Computed values

r²SCAN+SOC predicts that In1 Mg1 Pt2 (space group No. 139) has an average DOS within approximately ±0.2 eV of the Fermi level of 0.228 states/eV per atom and a mean Fermi speed of 10.45 10⁵ m/s. r²SCAN+D3(BJ) predicts that KNaYScTe4 (space group P2/m) has a ΔEf of -1.53 eV atom⁻¹.